First-principles data

formula; theory; remark; result
a single Mo adatom on two layers of pseudomorphic Rh on Ir(111); transition-state theory on r²SCAN+rVV10 with PBEsol's prefactor; "not checked against measurements; the slab's magnetism may be an artefact; the added element's arrangement is assumed"; "rate per path of hopping in the easiest direction (25 °C) 8100 s⁻¹; rate per path of hopping in the easiest direction (100 °C) 440000 s⁻¹; rate per path of hopping in the easiest direction (250 °C) 4.2e+07 s⁻¹; rate per path of hopping in the easiest direction (400 °C) 5.2e+08 s⁻¹"
single Cu atom adsorbed on a pseudomorphic Ti bilayer on Ta(110); transition-state theory on PBEsol; "not checked against measurements; the added element's arrangement is assumed"; "rate per path of hopping in the easiest direction (25 °C) 1.1e+08 s⁻¹; rate per path of hopping in the easiest direction (100 °C) 7.6e+08 s⁻¹; rate per path of hopping in the easiest direction (250 °C) 7.1e+09 s⁻¹; rate per path of hopping in the easiest direction (400 °C) 2.4e+10 s⁻¹"
isolated Ru adatom on Mo(110) with 25% Pb in the top layer; transition-state theory on RPBE with r²SCAN+rVV10's prefactor; "not checked against measurements; the adatom is metastable, as it's lower once it enters or rearranges the surface; the added element's arrangement is assumed"; "rate per path of hopping in the easiest direction (25 °C) 1.1e-08 s⁻¹; rate per path of hopping in the easiest direction (100 °C) 0.00012 s⁻¹; rate per path of hopping in the easiest direction (250 °C) 4.6 s⁻¹; rate per path of hopping in the easiest direction (400 °C) 1600 s⁻¹"
one adsorbed Pt atom on an W(110) substrate; transition-state theory on RPBE with r²SCAN+rVV10's prefactor; the same calculation in r2SCAN+rVV10 missed its lab check on barriers; "rate per path of hopping in the easiest direction (25 °C) 340 s⁻¹; rate per path of hopping in the easiest direction (100 °C) 25000 s⁻¹; rate per path of hopping in the easiest direction (250 °C) 3.4e+06 s⁻¹; rate per path of hopping in the easiest direction (400 °C) 5.2e+07 s⁻¹"
a single Mo adatom on Cu(110) under 1.5% of biaxial compression; transition-state theory on r²SCAN+rVV10; "not checked against measurements; the adatom is metastable, as it's lower once it enters or rearranges the surface; functionals disagree on its spin; only a scale, as the barrier is under 3 kT"; rate per path of hopping in the easiest direction (400 °C) 1.4e+11 s⁻¹
single Mo atom adsorbed on the Ru(0001) surface at 1/4 ML S coverage; transition-state theory on r²SCAN+rVV10; "not checked against measurements; the added element's arrangement is assumed; the prefactor is assumed, and may be tenfold off"; "rate per path of hopping in the easiest direction (25 °C) 0.00071 s⁻¹; rate per path of hopping in the easiest direction (100 °C) 1.4 s⁻¹; rate per path of hopping in the easiest direction (250 °C) 9000 s⁻¹; rate per path of hopping in the easiest direction (400 °C) 1.2e+06 s⁻¹"
a single Cl adatom on bare α-Al2O3(0001); transition-state theory on r²SCAN+rVV10; "this method missed its lab check on barriers; may depend on the cell and k-mesh"; "rate per path of hopping in the easiest direction (25 °C) 2.7e-05 s⁻¹; rate per path of hopping in the easiest direction (100 °C) 0.073 s⁻¹; rate per path of hopping in the easiest direction (250 °C) 590 s⁻¹; rate per path of hopping in the easiest direction (400 °C) 87000 s⁻¹"
isolated Ru adatom on Rh(111) under 3% biaxial compressive strain; transition-state theory on r²SCAN+rVV10 with PBEsol's prefactor; "not checked against measurements; the slab's magnetism may be an artefact; only a scale, as the barrier is under 3 kT"; "rate per path of hopping in the easiest direction (250 °C) 2e+11 s⁻¹; rate per path of hopping in the easiest direction (400 °C) 3.3e+11 s⁻¹"
a single Cu adatom on Co(0001) with Ga in a quarter of its top layer; transition-state theory on RPBE; "not checked against measurements; the added element's arrangement is assumed"; "rate per path of hopping in the easiest direction (25 °C) 3.9e+06 s⁻¹; rate per path of hopping in the easiest direction (100 °C) 5.3e+07 s⁻¹; rate per path of hopping in the easiest direction (250 °C) 1e+09 s⁻¹; rate per path of hopping in the easiest direction (400 °C) 5.3e+09 s⁻¹"
Si adatom on bare TiN(100); transition-state theory on r²SCAN+rVV10; this method missed its lab check on barriers; "rate per path of hopping in the easiest direction (25 °C) 1.4e-05 s⁻¹; rate per path of hopping in the easiest direction (100 °C) 0.043 s⁻¹; rate per path of hopping in the easiest direction (250 °C) 420 s⁻¹; rate per path of hopping in the easiest direction (400 °C) 68000 s⁻¹"
single Cu adatom on clean tetragonal W2N(001) (β-Mo2N structure); transition-state theory on r²SCAN+rVV10 with rev-vdW-DF2's prefactor; "this method missed its lab check on barriers; the program warned about an electronic state; the slab's magnetism may be an artefact; the surface is metastable, as it has a lower form"; "rate per path of hopping in the easiest direction (25 °C) 4.4e-06 s⁻¹; rate per path of hopping in the easiest direction (100 °C) 0.022 s⁻¹; rate per path of hopping in the easiest direction (250 °C) 360 s⁻¹; rate per path of hopping in the easiest direction (400 °C) 79000 s⁻¹"
isolated Ni adatom on Ni(111); transition-state theory on r²SCAN+rVV10 with RPBE's prefactor; this method missed its lab check on barriers; rate per path of hopping in the easiest direction (25 °C) 5.5e+10 s⁻¹